DFT results

According to DFT (PBEsol), the (10-10) surface of Hf6GaBi2 [P-62m] (6.6 Å film) has an electronic density of states near the Fermi level (within about 0.2 eV) of 1.139 states/eV per atom.

According to DFT (PBEsol), the MoVN2 (11-20) surface [P-6m2] (5.6 Å film) has a surface energy γ of 2.9 J m⁻².

According to DFT (r2SCAN), neutral antisite platinum on the copper sublattice (next to 8 Cu, 1 Ni and 3 Pt) in Cu6NiPt [C2/m] (32-atom cell) has an electronic density of states near the Fermi level (within about 0.4 eV) of 0.522 states/eV per atom.

At the DFT (r2SCAN) level, ZnCd2SeTe2 [Cm] shows a directionally averaged hole effective mass (harmonic mean) of 0.227 mₑ.

According to r2SCAN+D3(BJ), a 2D form of W2N3 [P6_3/mmc] (1 layer) has a mean nearest-neighbor separation of 2.046 Å, a thickness excluding van der Waals radii of 5.136 Å and a lattice parameter along the a axis of 2.889 Å.

According to vdW-DF3-opt2, an indium substitutional on gallium (site 4 of 5) in Al3Ga5N5P3 [P3m1] (1 in 15) (remark: doubtful: it includes the strain energy of another functional's geometry) has a ΔE_sub of 1.7 eV.

According to DFT (r2SCAN), In6Ni [P4/mmm] (remark: doubtful: the k-mesh, or the interpolation on it, may be too coarse) has a lattice parameter along the a axis of 4.494 Å, a cell parameter along the c axis of 8.074 Å and a mean nearest-neighbor separation of 2.845 Å.

At the hybrid DFT (HSE06) level, the (110) surface of MnRuCoGa [F-43m] (8.2 Å film) shows a magnetic moment of 1.3 μ_B/atom.

At the r2SCAN+D3(BJ) level, Al substituting for Ga (site 2 of 2) in GaSH [P1] (1 in 8) shows a lattice parameter along the a axis of 3.576 Å, a b lattice parameter of 3.576 Å, a cell parameter along the c axis of 10.19 Å, a mean dopant–neighbour distance over the 4 closest atoms of 2.336 Å and a relative change in volume per atom of 0.203 %.

At the hybrid DFT (HSE06) level, the (100) surface of Ta5Pt [C2/m] (19.3 Å film) shows a calculated band gap of 0.0 eV.

According to DFT (PBEsol), a neutral vacant aluminum site in AlRu2Ta3 [P4/mmm] (24-atom cell, from the pure elements) has a ΔEf of 3.0 eV.

According to SOGGA, neutral antisite palladium on the tin sublattice in a sheet of SnPd5Te2 (32-atom cell) has a work function φ of 4.4 eV.

At the DFT (PBEsol) level, the NiPd2 (110) surface [Immm] (10.8 Å film) shows an electronic density of states near the Fermi level (within about 0.2 eV) of 1.619 states/eV per atom, a near-EF spin polarization of -75.69 % and a maximum local spin moment of 0.951 μ_B.

According to DFT (r2SCAN), a phosphorus substitutional on sulfur (next to 3 Re) in SnRe3S4Te4 [R3m] (1 in 16) has a ΔE_sub of 0.7 eV.

At the DFT (PBEsol) level, SnPb2Li4GeS4Se4 [P2] shows a density of 4.987 g/cm3, a mean nearest-neighbor separation of 2.469 Å, a lattice parameter along the a axis of 6.751 Å, a b lattice parameter of 6.762 Å, a cell parameter along the c axis of 7.861 Å and a β (conventional cell) of 90.08 °.

At the DFT (PBEsol) level, Re2Hf [P6_3/mmc] shows a calculated band gap of 0.0 eV. Measurements on it find a band gap of 0 eV (C14, a metal, no gap).